Simulation summary

* trigonal Au2TiF6 in #162: DFT-PBEsol (remark: without LO-TO splitting) ω_max(Γ) 586 1/cm
* orthorhombic PdPb in #62: DFT (r2SCAN) V/N 21 A^3/atom
* triclinic C30H36Br2N2O4 in #2, P = 0.5 GPa: HSE06+D3(BJ) calculated energy gap 2.5 eV
* tetragonal Ba2CuFeO3S in #129, ε_biax = -3.6% in the (100) plane: DFT (r2SCAN) V/N 16 A^3/atom